Calculated properties

formula, symmetry, functional, remark, result
LiZrAsS, R3m, HSE, -, net magnetization 0.00 μB/atom
Lu3NiCo2O9, P212121, r2SCAN+U, the magnetic order is undecided, maximum local moment m_max 1.61 Bohr magnetons; saturation magnetisation μ_0M_s 0.00 T